Si(111), with one H on each top Si atom, band of the torsion of CH3 bonded to N (mixed with the torsion of CH3 bonded to C; Hf-N stretch of N bonded to two C and Hf; one mode per cell) at the reacting site after the step Si-H* + Hf(NEtMe)4 → Si-Hf(NEtMe)3* + HNEtMe, 1.2 nm² cell by PBEsol (remark: not checked against measurements; the product may have lower forms) => IR intensity per cell with the field normal to the surface 0.1 km/mol